First-principles data

When a Hf atom (in C6H18HfN3; bonded to 3 N, and to 3 O of the surface) of the adsorbed product of the step O-H* + Hf(NMe2)4 → O-Hf(NMe2)3* + HNMe2 on hydroxylated monoclinic ZrO2(001), with 7.5 bridging OH per nm² (coverage 0.93 per nm²) is calculated with PBEsol ΔSCF on r²SCAN+rVV10 geometries (remark: not checked against measurements; the product may have lower forms; less sure for a transition metal in a compound), the core-level Hf 4f7/2 binding-energy shift (relative to Hf bonded to 4 N in gaseous Hf(NMe2)4) is 0.16 eV. When a Hf atom (in C16H41HfN4, which has no bond to the surface; bonded to 4 N) of reacted Hf(NEt2)4 (turned into C16H41HfN4 (with H from the slab, with no bond to the surface)) on H/Ru(0001) (1 ML, fcc hollow) (surface coverage 0.63 nm⁻²) is calculated with r²SCAN ΔSCF on r²SCAN+rVV10 geometries (remark: not checked against measurements; other products may be lower; a charge-transfer final state, so the main line may lie higher; less sure for a transition metal in a compound), the core-level Hf 4f7/2 binding-energy shift (relative to Hf bonded to 4 N in gaseous Hf(NEt2)4, after adding the adsorbate-free surface's work function) is 1.02 eV and the final-state (screening) part of the Hf 4f7/2 shift (relative to Hf bonded to 4 N in gaseous Hf(NEt2)4, after adding the adsorbate-free surface's work function) is -1.63 eV. When a surface Hf atom (bonded to 4 F and 4 O; 2.3 Å below the adsorbate-free surface's top heavy atom) beside intact adsorbed HF on F-terminated m-HfO₂(-111) (18.3 F nm⁻²) (surface coverage 0.76 nm⁻²) is calculated with HSE06 ΔSCF on r²SCAN+rVV10 geometries (remark: its lab check passed, but had no case like this; the surface is metastable, as it has a lower form; a bond of the surface opens; less sure for a transition metal in a compound), the core-level Hf 4f7/2 binding-energy shift (relative to the substrate's own line) is 1.28 eV. We ran HSE06 ΔSCF on r²SCAN+rVV10 geometries on a Hf atom (in C6H18HfN3; bonded to 3 N, and to C of the surface) of the adsorbed product of the step C-H* + Hf(NMe2)4 → C-Hf(NMe2)3* + HNMe2 on diamond(111), with one H on each top C atom (coverage 1.14 per nm²) (remark: not checked against measurements; the product may have lower forms; less sure, as electrons probably drifted into a level that the hole pulls down; less sure for a transition metal in a compound) and found that its core-level Hf 4f7/2 binding-energy shift (relative to Hf bonded to 4 N in gaseous Hf(NMe2)4) is -0.23 eV.